First-principles data

Crystal  Symmetry  System  Theory  Cell volume per atom [Å³/atom]
hexagonal Sb₂Te  P3̄m1  uniaxial strain ε = +0.8% along [11̄00]  rVV10  34